r²SCAN gives orthorhombic VNiTe₂ (Pmna, orthorhombic) an E_form of -0.41 eV atom⁻¹.